Simulation summary

Compound  System  Theory  Remark  Result
vacuum-separated Hf0.5Zr0.5O2 (111) slab containing 5 cation layers and constructed from the monoclinic structure (space group P21/c)  Hf/Zr alternating plane by plane, lateral cell relaxed, areas of the unrelaxed cut, unpassivated  r²SCAN+rVV10  this method missed its lab check  Δd_1,2/d_bulk (cation layers counted from the surface, average of both surfaces) 0.8 %; Δd_2,3/d_bulk (cation layers counted from the surface, average of both surfaces) 1.4 %
vacuum-separated HfO2 (110) slab containing 8 cation layers and constructed from the monoclinic structure (space group P21/c)  with 1 adsorbed HCl per face in a 38 Å² surface unit cell  r²SCAN+rVV10  not checked against measurements  Δd_1,2/d_bulk (cation layers counted from the surface, average of both surfaces) -8.0 %; Δd_2,3/d_bulk (cation layers counted from the surface, average of both surfaces) 3.4 %; Δd_3,4/d_bulk (cation layers counted from the surface, average of both surfaces) -2.0 %; Δd_4,5/d_bulk (cation layers counted from the surface, average of both surfaces) 1.3 %
vacuum-separated ZrO2 (111) slab containing 5 cation layers and constructed from the monoclinic structure (space group P21/c)  with 4 adsorbed HF per face in a 49 Å² surface unit cell  r²SCAN+rVV10  not checked against measurements  Δd_1,2/d_bulk (cation layers counted from the surface, average of both surfaces) 0.0 %; Δd_2,3/d_bulk (cation layers counted from the surface, average of both surfaces) 0.2 %
freestanding (110)-oriented film of rocksalt AlN (Fm-3m, 12 cation layers thick)  clean surface  r²SCAN+rVV10  this method missed its lab check  Δd_1,2/d_bulk (cation layers counted from the surface, average of both surfaces) -15.6 %; Δd_2,3/d_bulk (cation layers counted from the surface, average of both surfaces) 9.0 %; Δd_3,4/d_bulk (cation layers counted from the surface, average of both surfaces) -3.6 %; Δd_4,5/d_bulk (cation layers counted from the surface, average of both surfaces) 1.7 %; Δd_5,6/d_bulk (cation layers counted from the surface, average of both surfaces) -0.9 %; Δd_6,7/d_bulk (cation layers counted from the surface, average of both surfaces) 0.6 %
a free-standing (010) film of 10 cation layers cut from β (C2/m) Ga2O3  indexed on a 12.2 × 3.0 × 5.8 Å cell, with 2 H2O taken up on each face per 69 Å² cell  r²SCAN+rVV10  not checked against measurements  Δd_1,2/d_bulk (cation layers counted from the surface, average of both surfaces) 2.9 %; Δd_2,3/d_bulk (cation layers counted from the surface, average of both surfaces) -2.2 %; Δd_3,4/d_bulk (cation layers counted from the surface, average of both surfaces) 1.8 %; Δd_4,5/d_bulk (cation layers counted from the surface, average of both surfaces) -1.2 %; Δd_5,6/d_bulk (cation layers counted from the surface, average of both surfaces) 1.0 %
a free-standing (110) film of 4 cation layers cut from rutile (P42/mnm) TiO2  2×1 cell, with 2 NH3 taken up on each face per 38 Å² cell  r²SCAN+rVV10  not checked against measurements  Δd_1,2/d_bulk (cation layers counted from the surface, average of both surfaces) 0.1 %; Δd_2,3/d_bulk (cation layers counted from the surface, average of both surfaces) 2.2 %